DFT results

When substitutional indium (In_Hf) near the interface in an amorphous HfO2-on-InGaZnO4 stack, both layers amorphous (1.5 Å into the amorphous HfO2 from interface 1, at a site bonded to 6 O) is calculated with TASK (remark: one site in one model; shallow levels aren't counted; includes a wider rearrangement of the stack), the q(EF = E_VBM), a-InGaZnO4 is 1 e and the stable charge state at the CBM of amorphous InGaZnO4 is -1 e.
When N_O-F complex near the a-SiO2/a-InGaZnO4 interface (1.3 Å into the amorphous InGaZnO4 from interface 1) is calculated with TASK (remark: one site in one model; shallow levels aren't counted; includes a wider rearrangement of the stack; its depth differs with its charge), the q(EF = E_VBM), a-InGaZnO4 is 4 e and the stable charge state at the CBM of amorphous InGaZnO4 is -2 e.